Simulation summary

At the LAK with a full core hole on r2SCAN geometries level, an O atom (of a hydroxyl; neighbours In at 2.22 Å (which has 6 O), In at 2.25 Å (6 O), In at 2.27 Å (6 O); H at 0.985 Å; 0.98 Å from the defect) at interstitial H (charge +1; as a hydroxyl; nearest metals In at 2.4 Å, In at 2.7 Å, In at 2.8 Å, In at 2.9 Å and In at 3.7 Å) in glassy In₂O₃ (remark: such values missed their lab check; a learned potential made the glass) shows an O K-edge absorption onset shift relative to the same atom without the defect of 2.26 eV and a centre-of-gravity shift of the O K-edge absorption spectrum with respect to the same atom in the defect-free cell of 0.93 eV.